DFT results

With PBEsol, we obtain for an SnS-type monolayer of GeSe (at -4% biaxial strain, relaxed from a polar start) (remark: not checked against measurements) a VBM energy with the top-side vacuum level set to zero of -3.555 eV and a conduction band edge Ec relative to the vacuum level on the upper side of -3.365 eV.
With PBEsol + Boltzmann transport, we obtain for P21/m AuAl(010) with one adsorbed Cl atom per cell (160 Å² surface cell, cell with β = 92°) (remark: the same calculation in r2SCAN missed its lab check on pure metals; a wider cell would probably scatter more) a 1 - p (0 for a specular surface) of 0.276, an excess resistivity × film thickness per surface, thick-film limit, mean over current directions of 5.53 μΩ cm nm, a Δρ·d per surface, thick-film limit, I ∥ [100] of 7.38 μΩ cm nm, an added resistivity times thickness per surface of a thick film (current perpendicular to [100]) of 3.68 μΩ cm nm, a diffuse scattering cross-section per defect, σ_diff of 8.4 Å² and a Δ(ρd) at 1 defect/nm², relative to the clean surface of 1.69 μΩ cm nm.
Calculations on O on P's site next to O on P's site in zinc-blende InP (F-43m) (in its lowest form at each charge) with HSE06 yield a P_min (q = +2, EF at VBM), lowest principal value of the elastic dipole tensor Pij (P > 0 for expansion) of -13.9 eV, a middle principal elastic dipole moment at charge +2, Fermi level at VBM (sign convention: positive expands the crystal) of -9.0 eV and a P1 in the +2 charge state for EF = Ev (elastic dipole principal values ordered P1 ≥ P2 ≥ P3, positive for dilatation of the crystal) of -2.3 eV.
With HSE06 ΔSCF on r2SCAN+rVV10 geometries, we obtain for a Se atom (in HSe; bonded to H, and to Al of the surface) of reacted H2Se (split into HSe (on Al) and H (on O)) on bare α-Al2O3(0001) (coverage 0.73 per nm²) (remark: its lab check passed, but had no case like this; its calibration, in a metal, may not carry over; other products may be lower) a Se 3d5/2 core ionization energy (relative to the vacuum level of the surface with no adsorbate, calibrated using one experimental peak) of 59.43 eV.
Calculations on the appearance of F⁺ from gaseous CF3SH under electron impact (co-products: CF2SH + 2 e⁻) (parent molecule: trifluoromethanethiol) with CCSD(T)//ωB97X-D3(BJ) (remark: not checked against measurements) yield a thermochemical threshold Eth(0 K) of 22.51 eV.
With harmonic transition-state theory on r2SCAN+rVV10//rev-vdW-DF2, we obtain for the reaction CH2N(CH2)CHCH* → CH2NCH2* + C2H2* on Ni-terminated δ-Ni2Si(100) (axes b < a < c) (remark: the same calculation in rev-vdW-DF2 missed its lab check on barriers) a log10 of the forward rate constant in s⁻¹ at 200 °C of 4.0, a log10 of the forward rate constant in s⁻¹ at 300 °C of 5.8, a log10 of the forward rate constant in s⁻¹ at 400 °C of 7.0 and a log10 of the reverse rate constant in s⁻¹ at 300 °C, per site at unit coverages of 3.4.
With r²SCAN, we obtain for the N-for-O substitution in amorphous In-Ga oxide with 1 In to every 1 Ga (EF at CBM, vs. ½N2 and ½O2, original O-site coordination: 1 Ga (1.83 Å) + 2 In (2.09, 2.10 Å)) (remark: a learned potential made the glass; not checked against measurements, and a related check on crystals missed; one site in one model) a formation energy in charge state -1 of 4.45 eV.
With PBE0-D3(BJ)//ωB97X-D3(BJ), we obtain for the gas-phase ion-pair dissociation e⁻ + WCl3(NH2) → WCl2(NH2)⁺ + Cl⁻ + e⁻ (remark: not checked against measurements; a ground state's spin is unsure) a thermochemical threshold Eth(0 K) of 7.88 eV.
Calculations on an O atom (bonded to 1 In, 2 Ga and 1 Zn at 1.88 to 2.19 Å) in InGaZnO4 in the amorphous state (undefected host, quenched structure no. 6) with r2SCAN with semicore states (remark: such values missed their lab check; a learned potential made the glass) yield a ¹⁷O QCC (C_Q) of -2.27 MHz.
With ωB97M-V/SMD//B3LYP-D4, we obtain for the aqueous cleavage of the Si-O bond of Si(OSiH3)F2-OSiH3 (a cluster model of SiO2) by water (helped by F⁻) (3 further explicit waters, etchant at 1 mol/L, associative path) (remark: this method missed its lab check; the change with temperature is unreliable) a maximum Gibbs energy rise from the reactants or any minimum to a later transition state at 80 °C of 53.1 kJ mol⁻¹ and a log10 of the Eyring rate constant per bond (s⁻¹) at 80 °C and 1 M etchant of 5.0.
With HSE06-D3(BJ)//r2SCAN+rVV10, we obtain for the reaction Ga* + 3 F* + 2 PMe3(g) → Ga vacancy + GaF3(PMe3)2(g) at a top Ga atom (originally bonded to 3 F and 2 O) on fluorine-passivated β-Ga2O3(010) with 11.6 fluorine atoms per nm² (periodic surface cell, 1.37 nm² in area) (remark: not checked against measurements; the surface is metastable, as it has a lower form) an overall ΔE per removed atom of 1.85 eV.
With HSE06, we obtain for the Cl_C defect in 4H-silicon carbide (C_h site, net magnetic moment 0 μB when the charge is +1 and 1 μB when it is 0) (remark: the spin is unsure; a lower electronic state was found; the carrier changes its orbital on the way; from an extrapolated curve; such barriers missed their lab check, and real ones can be far lower) a classical electron capture barrier at charge +1 from the configuration coordinate diagram of 0.00 eV.
With r2SCAN with HSE06 band edges, we obtain for Bi on Al's site in wurtzite AlN (P63mc) (in the growth that favours it most, with chemical potentials relative to the elements of 0 eV for Bi and -2.23 eV for Al) (remark: not checked against measurements) a formation energy E_f of the defect with charge +1 for a Fermi level at the top of the valence band of 2.85 eV, a formation energy E_f of the defect with charge 0 for a Fermi level at the top of the valence band of 5.50 eV, a formation energy E_f of the defect with charge -1 for a Fermi level at the top of the valence band of 10.44 eV, a formation energy E_f of the defect with charge -2 for a Fermi level at the top of the valence band of 15.60 eV, a formation energy E_f of the defect with charge -3 for a Fermi level at the top of the valence band of 21.35 eV and a formation energy with the Fermi level at midgap of 5.50 eV.
With PBEsol, we obtain for polar orthorhombic (Pca21) Hf0.5Zr0.5O2 with Ti on 6.25% of the cation sites ((001) film at -2% biaxial strain, one quasi-random Hf15Zr15Ti2O64 cell, single domain, axis 1 the long one and 3 along the polarization as counted from fluorite) (remark: not checked against measurements) a C44 of 87 GPa, a C55 of 97 GPa and a C66 of 144 GPa.
Calculations on an O vacancy near the interface of amorphous HfO2 on monolayer WS2 (2.1 Å into the amorphous HfO2 from interface 1, at a site bonded to 3 Hf, Fermi level at the VBM of monolayer WS2, against O2 molecules) with HSE06+D3(BJ) (remark: one site in one model; a lower structure may be missing; not checked against measurements) yield a defect formation energy in charge state +2 of 0.53 eV.
With DD-RSH-CAM, we obtain for Na on Al's site in GaAl7N8 (Cm) (an ordered alloy, on the 2a site with 4 N neighbours at a mean 1.90 Å) (remark: this charge state isn't settled) a r_min(Na–N), charge state q = +1 of 2.21 Å, a displacement of Na from the lattice site in charge state +1 of 0.12 Å, a r_min(Na–N), charge state q = -1 of 2.17 Å, a displacement of Na from the lattice site in charge state -1 of 0.03 Å, a r_min(Na–N), charge state q = -2 of 2.17 Å and a displacement of Na from the lattice site in charge state -2 of 0.01 Å.
With r²SCAN, we obtain for an O atom (bonded to 2 In, 1 Ga and 1 Zn; 3.65 Å from the defect) at interstitial H (charge -1; as a hydroxyl; nearest metals Ga at 2.5 Å, Zn at 2.8 Å, In at 2.9 Å, Ga at 3.0 Å and Zn at 3.3 Å) in amorphous multicomponent oxide with In, Ga and Zn cations in a mole ratio of 1:1:2 (remark: not checked against measurements; a learned potential made the glass; metals trap two of the electrons, and in HSE06 such forms are almost never as stable as charge +1; includes a lasting rearrangement of the glass; without the cell's charged background, about 0.2 eV higher per unit of positive charge; with the core hole its sign may differ) an initial-state O 1s core-level shift (CLS) from the mean O binding energy in the defect-free film of 0.35 eV and a defect-induced initial-state shift in the O 1s binding energy of the same atom of 0.09 eV.
With r2SCAN+rVV10, we obtain for the 8-formula-unit SrTiO3 perovskite supercell with 4 Ca substituted for Sr (one quasi-random cell, (001) film at -1% biaxial strain, space group Pm) (remark: not checked against measurements; for one orientation of the dopants) a normalised weight w_O at the valence band edge of 0.97 and a relative contribution of Ti orbitals to the CB edge of 0.94.
Calculations on the reaction Si(OH)(OtBu)3 → C12H27O4Si* + H* (by C-H scission; Si(OH)(OtBu)3 = tris(tert-butoxy)(hydroxy)silane) on bare W(110) surface (1.13 nm² of surface per supercell) with r2SCAN+rVV10 (remark: this method missed its lab check on barriers; crowded by its periodic images; the adsorbed molecule has a nearly broken bond) yield an activation barrier from the adsorbed state of 0.49 eV.
With r2SCAN+rVV10 with its own Born charges and ε∞, we obtain for r-TiO2 (rutile phase) ((001) epilayer, in-plane biaxial strain -3%, space group P42/mnm, rutile prototype axes a ≤ b, monodomain, strain clamped, T = 0 K) (remark: this method missed its lab check; undoped rutile TiO2 comes out much too soft) an a-axis static dielectric constant of 146, a b-axis static k value of 146 and a total (ionic + electronic) dielectric constant in the c direction of 222.
With r2SCAN+rVV10, we obtain for the perovskite modification of BaSnO3 ((001)-oriented film under +2% biaxial strain, space group P4/mmm) (remark: not checked against measurements) a strain-induced energy change ΔE from the zero-stress state of 54.5 meV per formula unit and an average in-plane normal stress (positive in tension) of 6.1 GPa.
Calculations on the Re_Si defect in α-quartz silicon dioxide (P3221) (net magnetization 1 μB (q = 0), 2 μB (q = -1), metastable geometry for q = -1) with HSE06 (remark: such values missed their lab check) yield an E_rel (q = 0, from the q = -1 geometry) of 1.39 eV, a dimensionless Huang–Rhys coupling constant S for the defect relaxing in charge state 0 from its charge -1 geometry of 39, an effective phonon energy ħΩ in charge state 0, along the 0/-1 configuration coordinate of 29 meV, an E_rel (q = -1, from the q = 0 geometry) of 1.46 eV, a dimensionless Huang–Rhys coupling constant S for the defect relaxing in charge state -1 from its charge 0 geometry of 37 and an effective phonon energy ħΩ in charge state -1, along the 0/-1 configuration coordinate of 33 meV.
With RPBE on rescaled PBEsol geometries, we obtain for the A-type step on the (111) surface of cobalt disilicide (CaF2-type, no reconstruction, vicinal (112) with 8.7 Å wide terraces ending in a complete Si-Co-Si trilayer, step one trilayer high, lowest-energy edge (PBEsol, mid-range μ), minimum edge CN = 5 on Si, +1 Si per period vs. bulk plus terraces) (remark: the same calculation in r2SCAN+rVV10 missed its lab check) a ledge energy per edge period with μ at the mean of its pure-element bounds of 814 meV, a formation energy per unit length of step edge (chemical potentials centered between the pure-element bounds) of 213.9 meV/Å, a step formation energy per period in the Co-rich limit (μ_Co of pure Co) of 1132 meV and a step formation energy per period in the Si-rich limit (μ_Si of pure Si) of 496 meV.
With HSE06 on r2SCAN geometries, we obtain for Nb-doped ZnO (P63mc, 2.78% of Zn sites substituted, 1.2×10²¹ cm⁻³) (periodic array of neutral dopants, at the undoped r2SCAN lattice, site symmetry m, no spin-orbit coupling) (remark: not checked against measurements; another form is close in energy, and other methods may prefer it) a height of the Fermi level above the conduction band bottom of 1.186 eV.